When neutral antisite Ir on the Sn sublattice in tetragonal Sn4Ir4Sr3 (#121) (33-atom cell, from the pure elements) is calculated with vdW-DF-C09 (remark: doubtful: it includes the strain energy of another functional's geometry), the formation enthalpy is 1.65 eV.
We ran DFT-LDA on a neutral missing La atom in orthorhombic Cu4La2CaSi4 (#71) (33-atom cell, from the pure elements) (remark: doubtful: it includes the strain energy of another functional's geometry) and found that its formation enthalpy is 4.88 eV.
When a neutral Cu vacancy (site 2 of 11) in Cu11Sb3 (Pm) (28-atom cell, Cu-rich) is calculated with DFT (PBEsol), the formation enthalpy is 0.00 eV.
When a neutral missing As atom (next to 4 Al) in rhombohedral ordered In0.5Al2.5N2As (#146) (48-atom cell, from the pure elements) is calculated with r2SCAN meta-GGA, the formation enthalpy is 3.32 eV.
When neutral antisite Ni on the Fe sublattice (next to 4 B, 1 Co, 3 Fe and 7 Ni) in orthorhombic Ni3CoFe4B4 (#38) (36-atom cell, from the pure elements) is calculated with PET-OMat-S (machine-learned potential), the formation enthalpy is 0.03 eV.
We ran PET-OMat-S (machine-learned potential) on a neutral H interstitial in rhombohedral NbHf4CN4 (#160) (30-atom cell, from the pure elements) and found that its formation enthalpy is 1.36 eV.
When a neutral missing Ir atom in rhombohedral PtIr2Sc4 (#166) (28-atom cell, from the pure elements) is calculated with DFT (PBEsol), the formation enthalpy is 2.86 eV.
When neutral antisite Pt on the As sublattice (6-fold site) in tetragonal Pt2BaAs2 (#139) (30-atom cell, from the pure elements) is calculated with r2SCAN meta-GGA, the formation enthalpy is 0.91 eV.
When a neutral H interstitial in triclinic Zn2Ag10Ba (#2) (26-atom cell, from the pure elements) is calculated with HSE06 hybrid DFT (remark: doubtful: it includes the strain energy of another functional's geometry), the formation enthalpy is 0.27 eV.
When a neutral Te vacancy in WMoS3Te (R3m) (54-atom cell, from the pure elements) is calculated with HSE06+D3(BJ) (remark: doubtful: it includes the strain energy of another functional's geometry), the formation enthalpy is 2.11 eV.
We ran r2SCAN meta-GGA on a neutral Ta-on-Ir antisite in Ta7Ir (Pm-3) (32-atom cell, Ir-rich) and found that its formation enthalpy is 2.75 eV.
When a neutral Ti-on-Al antisite in TiCu2Al (P2/m) (36-atom cell, from the pure elements) is calculated with DFT (PBEsol), the formation enthalpy is 0.22 eV.
We ran PET-OMAD-S (machine-learned potential) on a neutral Al vacancy in Ru2PtCuAl2 (Cmmm) (24-atom cell, from the pure elements) and found that its formation enthalpy is 3.96 eV.
When a neutral Hg vacancy in Cs2K2HgAs2 (R-3m) (28-atom cell, from the pure elements) is calculated with DFT-LDA (remark: doubtful: it includes the strain energy of another functional's geometry), the formation enthalpy is 1.90 eV.
When neutral antisite Co on the Ga sublattice in trigonal GaCo3Mn2 (#164) (36-atom cell, from the pure elements) is calculated with r2SCAN meta-GGA, the formation enthalpy is 0.34 eV.
When a neutral missing Bi atom in monoclinic bismuth sulfobromide (BiSBr) (#11) (24-atom cell, from the pure elements) is calculated with rVV10, the formation enthalpy is 3.14 eV.